Calculated properties

BaCdPF in P4/nmm
functional: r²SCAN
B_0: 53 GPa

Ba5Tl3 in P63/mcm, wavelength: 555, thickness: 10
functional: PBEsol
lowest plasma energy ħω_p over all polarisations: 1.81 eV
middle principal plasma frequency normalised by the highest: 0.74
reflectivity at 555 nm: 59 %
quasi-static Q_LSPR (−ε_1/ε_2) at 555 nm: 0.66
lightness in CIE L*a*b* colour space: 80
a* (CIE 1976 L*a*b*): -2

AlGe2P in Pmm2
functional: r²SCAN
magnetic moment: 0.00 Bohr magnetons per atom

CaI2Te3Y3 in P3m1
functional: r2SCAN+rVV10, for the best-conducting or the mean polarisation
energy of the lowest-lying plasmon mode for the most conducting or the mean polarization: 1.88 eV

S2SiZn2 in Imm2
functional: r²SCAN
shear elastic modulus: 40 GPa
Young modulus: 104 GPa

Mo in Im-3m
functional: r²SCAN
calculated E_gap: 0.00 eV
experimental value: band gap 0 eV (a metal, no gap)

MoNb4Sn2Ti in Pm
functional: anisotropic Eliashberg theory in r2SCAN
superconducting transition temperature from anisotropic Eliashberg theory with the r2SCAN functional: 12.9 K

MgN2Sn in I-42d
functional: PBEsol, with HSE06's band energies
share of electron resistivity from LA and TA phonon scattering (nearest 5%): 25 %
momentum relaxation time τ_m of electrons: 140 fs
electron mobility along the highest-mobility axis (full matrix elements): 1300 cm2/V·s
magnitude of the Seebeck coefficient at an electron concentration of 10¹⁸ cm⁻³ in that model: 250 μV/K
DOS effective mass m*_d of electrons with HSE06 band energies: 0.19 m_e
ab-plane electron mobility μ_e for tetragonal, trigonal or hexagonal symmetry: 1300 cm2/V·s

gamma-In2Se3, temperature: 300
functional: PBEsol
c-axis lattice thermal conductivity at 300 K (BTE, PBEsol): 1.04 W/m·K
experimental value: In2Se3 (α1, hexagonal): thermal conductivity 1.05 W/(m K) (300 K, lattice part)

Fe3Ge4Sb3 in Im-3m
functional: r²SCAN
calculated E_gap: 0.15 eV

HgS in C2/c
functional: r²SCAN
ΔE_f: -0.23 eV atom⁻¹
experimental value: HgS (P3121): formation enthalpy -58.2 kJ/mol (298 K, red form)

marcasite-type RuTe2 in Pnnm
functional: r2SCAN with the gap of HSE06, with independent particles
film k at 365 nm: 2.66
film refractive index at 365 nm: 4.36

YTiTaO6 in P312
functional: r2SCANh
average volume per atom: 12.4 Å3/atom

GaAlO3 in R-3, temperature: 300
functional: HSE06
lattice thermal conductivity along the c axis at 300 K (BTE, HSE06): 17.16 W/m·K

I4In2Mg in P42/mbc
functional: r²SCAN
average volume per atom: 44.4 Å3/atom

Fe15Ga2Y2 in R-3m
functional: r²SCAN
ΔE_f: -0.02 eV atom⁻¹

ZnGaSbTe in R3m, temperature: 300
functional: Boltzmann equation in PET-MAD, on a structure that the potential relaxed and DFT didn't
direction-averaged lattice thermal conductivity at 300 K from the phonon BTE with a machine-learning interatomic potential: 18.38 W/m·K
lattice thermal conductivity along the most conductive direction at 300 K from the Boltzmann transport equation with a machine-learned potential: 18.59 W/m·K
κ_L along the lowest-κ direction at 300 K (MLIP, BTE): 18.28 W/m·K
highest-to-lowest directional ratio of lattice thermal conductivity κ_l at 300 K obtained by solving the BTE with a machine learning potential (MLP): 1.02
average lattice thermal conductivity without isotope scattering at 300 K from the Boltzmann transport equation with a machine-learned interatomic potential: 18.91 W/m·K
average phonon linewidth-to-frequency ratio at 300 K from the Boltzmann transport equation with a machine-learned interatomic potential: 0.68 %

AlCuHg2Te4 in I-42m
functional: HSE06
calculated smallest direct gap: 0.96 eV
density: 6.65 g/cc

As4Li2Na3NbNiSr in P1
functional: HSE06
calculated E_gap: 1.11 eV

F4LiMo in P21/c, temperature: 300
functional: Boltzmann equation in r2SCAN+U+rVV10
r2SCAN+U BTE mode-averaged phonon linewidth normalized by frequency at 300 K: 7.33 %
κ_C/(κ_P + κ_C) at T = 300 K (r2SCAN+U phonon BTE): 15.49 %

AlGa3La4O12 in P-1
functional: HSE06
magnetic moment: 0.00 Bohr magnetons per atom

Al3LuS6 in R3
functional: r²SCAN
shear elastic modulus: 45 GPa
Young modulus: 115 GPa

K4Pd2SSe2Te in Pmm2
functional: vdW-DF3-opt2
ΔE_f: -0.90 eV atom⁻¹

Cs2BaPbF6 in P21/c
functional: r2SCAN+rVV10
density: 5.24 g/cc
cohesive energy per atom: 4.40 eV atom⁻¹